H interstitial in amorphous In-Ga-Zn-O (In:Ga:Zn = 3:2:1), model 1 (174 atoms/cell)
functional: r2SCAN meta-GGA
remark: a learned potential made the glass; the activation energy is too high, to judge by measurements
long-range migration barrier from the deepest site (charge +1): 1.31 eV

oxygen vacancy in low-density amorphous InGaZnO$_{4}$ (4.75 g/cm³), model 6 (168 atoms/cell)
functional: HSE06 hybrid DFT
remark: a learned potential made the glass; not checked against measurements
long-range migration barrier from the deepest site (charge +2): 1.80 eV

H interstitial in amorphous In-Ga-Zn-O (In:Ga:Zn = 1:1:2), model 8 (162 atoms/cell)
functional: HSE06 hybrid DFT
remark: a learned potential made the glass; the activation energy is too high, to judge by measurements
long-range migration barrier from the deepest site (charge +1): 1.12 eV

an O vacancy in amorphous Ga2O3, 180-atom sample no. 6
functional: HISS
remark: a learned potential made the glass; not checked against measurements; corrected for the glass's own relaxation
long-range migration barrier from the deepest site (charge +2): 2.13 eV

interstitial H in amorphous In-Sn-Zn oxide (In:Sn:Zn = 3:1:2), 145-atom sample no. 4
functional: HSE06 (relaxed in HSE06)
remark: a learned potential made the glass; the activation energy is too high, to judge by measurements
long-range migration barrier from the deepest site (charge +1): 1.14 eV

oxygen vacancy (V_O) in amorphous gallium zinc oxide with Ga:Zn = 1:1, model 6 (162 atoms/cell)
functional: HSE06 (relaxed in HSE06)
remark: a learned potential made the glass; not checked against measurements
long-range migration barrier from the deepest site (charge +2): 1.63 eV

an O vacancy in amorphous In2O3, 180-atom sample no. 3
functional: HISS
remark: a learned potential made the glass; not checked against measurements
long-range migration barrier from the deepest site (charge +2): 1.39 eV

H interstitial in amorphous In-Ga-Zn-O (In:Ga:Zn = 10:1:1), model 2 (177 atoms/cell)
functional: HISS
remark: a learned potential made the glass; the activation energy is too high, to judge by measurements
long-range migration barrier from the deepest site (charge +1): 1.93 eV

interstitial H in amorphous In-Ga-Zn oxide (In:Ga:Zn = 2:1:1), mean over samples
functional: HSE06 hybrid DFT
remark: a learned potential made the glass; the activation energy is too high, to judge by measurements
long-range migration barrier from the deepest site (charge +1): 1.36 eV

V_O defect in amorphous In-Ga-Zn oxide, In/Ga/Zn = 1/4/1, model 8 (174 atoms/cell)
functional: r2SCAN meta-GGA
remark: a learned potential made the glass; not checked against measurements
long-range migration barrier from the deepest site (charge +2): 1.21 eV

an O vacancy in amorphous In-Ga-Zn oxide (In:Ga:Zn = 3:1:2), 168-atom sample no. 3
functional: HSE06 hybrid DFT
remark: a learned potential made the glass; not checked against measurements; corrected for the glass's own relaxation
long-range migration barrier from the deepest site (charge +2): 1.51 eV

an O vacancy in amorphous In-Ga oxide (In:Ga = 1:2), 180-atom sample no. 1
functional: HISS
remark: a learned potential made the glass; not checked against measurements; a lower path may be missing
long-range migration barrier from the deepest site (charge +2): 1.65 eV